Task: estimate the HISS result for As on Si's site next to P on C's site in 4H-SiC (P63mc) (on the hexagonal site of C and the quasi-cubic site of Si, net spin 0 μB at charge +2 and 1 μB at charge +1, in a metastable form at charge +2) (remark: the same atoms are lower as another defect; one charge is never the lowest (negative U); the pair isn't bound at some charges; such values missed their lab check).
Answer: vertical photoionisation energy for electron release from charge state +1 1.57 eV and E_em for hole capture at q = +1 (vertical, if radiative) 2.11 eV

Task: estimate the r2SCAN+rVV10 result for HCOOH adsorbed on chlorinated monoclinic HfO2(-111), with 2.3 terminal Cl and 6.9 bridging Cl per nm² (coverage 0.76 per nm², intact).
Answer: adsorbate net charge from Bader analysis 0.01 e and ΔE_vac on adsorption -0.54 eV